First-principles data

At the r²SCAN+rVV10 level, Cs₂GaIO₆ (P3̄m1, No. 164) shows an elastic shear modulus of 16.6 GPa and a modulus of elasticity in tension of 43.7 GPa.

According to G0W0@r²SCAN, SrIn₂S₄ (Cmcm, No. 63) (start: r²SCAN) has a lowest direct r2SCAN+G0W0 bandgap of 2.10 eV and a difference between the direct and fundamental band gaps (G0W0 from r2SCAN) of 0.08 eV.

According to r²SCAN+rVV10, NaMgBi (P4/nmm, No. 129) has a formation energy from the elements of -0.53 eV per atom.

According to HSE06 hybrid DFT, KRaTeF (P4/nmm) has a magnetic moment per atom of 0.00 μB/atom.

According to r²SCAN+rVV10, BeB₂ (Cmcm, No. 63) has a formation energy from the elements of -0.10 eV per atom. Experiment gives BeB2 (phase not stated) a formation enthalpy of -15.5 kcal/mol (298 K).

At the r²SCAN+rVV10 level, Na₃La₃Mo₂₀S₄₆ (P1, No. 1) shows a formation energy from the elements of -1.15 eV per atom.

According to r2SCAN meta-GGA, La₃SiCl₃ (Pm3̄m, No. 221) (treated as non-magnetic) has a volume per atom of 30.2 Å³ per atom.

According to r2SCAN meta-GGA, Cs₃RbAl₄Cl₁₆ (Pmn2₁, No. 31) has a formation energy from the elements of -2.08 eV per atom.

At the r2SCAN meta-GGA level, MnFeSi (Pnma) shows a magnetic moment per atom of 1.68 μB/atom.

At the r2SCAN meta-GGA level, C15 EuRh₂ shows a largest local moment of 6.72 μ_B, a magnetization of 1.35 T, an absolute DOS spin polarization at EF of 73 % and a lowest energy among non-FM spin configurations, referenced to FM of 85 meV per magnetic atom.

According to r2SCAN meta-GGA, Pr2Tc3O9 (P-3c1) (remark: 4f moments left out) has a lowest energy among non-FM spin configurations, referenced to FM of -309 meV per magnetic atom.

At the r2SCAN meta-GGA level, BaAgF₆ (C2/m, No. 12) shows a formation energy from the elements of -2.25 eV per atom.